HISS gives the (100) surface of Sn₂GeSi (Ama2) (8.5 Å layer with hydrogen surface passivation) a calculated smallest direct gap of 1.786 eV.
PBEsol gives InGaAlSb3 (P3m1) a shear modulus (Hill average) of 25.14 GPa, a Young's modulus (Hill average) of 64.27 GPa, an elastic constant C11 of 85.47 GPa, an elastic constant C12 of 32.34 GPa and an elastic constant C13 of 26.74 GPa.
r2SCAN gives a neutral missing gallium atom (V(Ga)) in Ti₂Ga (I4/mmm) (27-atom supercell) a density of states within about 0.4 eV of the Fermi level of 0.640 states/eV per atom.
r2SCAN predicts that indium incorporated on the germanium sublattice (In(Ge)) in GeSi₁₂C (R3m) (1 out of 4) has a substitution energy of 1.5 eV.
HSE06 gives the (001) surface of AuAg6Zn2 (C2/m) (9.5 Å film) (remark: doubtful: it includes the strain energy of another functional's geometry) a surface energy of 0.9 J/m².
PBEsol predicts that the (100) surface of K₂TlPO₄ (Imm2) (8.5 Å thin film) has an electron affinity of 2.9 eV.
r2SCAN+SOC predicts that Y₂Pt₉Sb (P4/mmm) has a density of states within about 0.4 eV of the Fermi level of 0.475 states/eV per atom.
HSE06 gives a neutral missing silver atom (V(Ag)) in Pd₆Ag₂Ge (P6̄2m) (pure-element reservoirs, 27-atom supercell) (remark: doubtful: it includes the strain energy of another functional's geometry) a formation energy of 1.3 eV.